First-principles data

compound; symmetry; system; functional; remark; result
In3Ga2Te5; C2/m; (100) surface, 10.9 Å film; HSE06 hybrid DFT; -; work function 4.40 eV
HfTaC2(100) surface; #129; thickness t = 4.8 Å; DFT-LDA; -; density of states within about 0.2 eV of the Fermi energy 0.481 states/eV per atom
Ta4W3Ir; #47; -; DFT-LDA; doubtful: it includes the strain energy of another functional's geometry; heat of formation -0.22 eV per atom
LaOsGe3; #107; -; HSE06 hybrid DFT; -; density of states within about 0.4 eV of the Fermi energy 0.293 states/eV per atom
YAuSi; P-6m2; (11-20) surface, 10.7 Å film; DFT-LDA; doubtful: it includes the strain energy of another functional's geometry; surface energy per unit area 1.67 J m-2
Ca3Mg3In2Ga(10-10) surface; #189; thickness t = 13.7 Å; DFT (PBEsol); -; surface energy per unit area 0.91 J m-2
Co2NiCuAl4; P4mm; Mn substituting for Co (site 2 of 2), 1 in 8; r2SCAN meta-GGA; -; "density of states within about 0.4 eV of the Fermi energy 0.403 states/eV per atom; spin polarisation near the Fermi level 0.66 %; total spin moment per cell 5.23 Bohr magnetons; maximum local spin moment 2.575 Bohr magnetons"
ordered WSe0.5Te1.5; #164; neutral native tellurium interstitial, calculated in a cell of 48 atoms; DD-r2SCANH; doubtful: the cells may differ in a second way, such as a distortion that only some of them made, so their differences needn't come from the stated change; "calculated largest eigenvalue gap in the neighborhood of the Fermi level 0.354 eV; calculated E_LUMO − E_HOMO 0.354 eV"
D022 titanium trialuminide; -; zirconium incorporated on the aluminum sublattice (site 1 of 2), site fraction 1/27; r2SCAN+SOC; -; energy of substitution 0.48 eV
Sc6PTe3Se2; #12; -; r2SCAN+SOC; -; density of states within about 0.4 eV of the Fermi energy 0.454 states/eV per atom
elemental rhodium; -; zirconium on a lattice site, site fraction 1/27; PET-MAD-S 1.6 (machine-learned potential); -; energy of substitution -2.50 eV
MgMnCr4Se8; F-43m; neutral Mg interstitial, 28-atom cell, from the pure elements; PET-OMat-S (machine-learned potential); -; E_form -0.08 eV